Computed values

According to r2SCAN meta-GGA, Hf3Ru4Al (R-3m) has a density of electronic states g(E) within roughly 0.4 eV on either side of the Fermi level of 0.392 states/eV per atom.

According to DFT (PBEsol), Ir4Pd5 (I4/mmm) has a density of electronic states g(E) within roughly 0.4 eV on either side of the Fermi level of 1.382 states/eV per atom.

At the r2SCAN meta-GGA level, Sn on the Si site (SnSi) (next to 5 Si, 1 Ta and 4 W) in TaW2Mo2Si10 (I4/mmm) (10% Sn doping) shows a density of electronic states g(E) within roughly 0.4 eV on either side of the Fermi level of 0.189 states/eV per atom.

At the DFT-LDA level, Sn on the Ru site (SnRu) (next to 8 Ru and 6 Si) in Ru5Si3 (Pbam) (substituted fraction x = 1/20) shows a density of electronic states g(E) within roughly 0.4 eV on either side of the Fermi level of 0.627 states/eV per atom.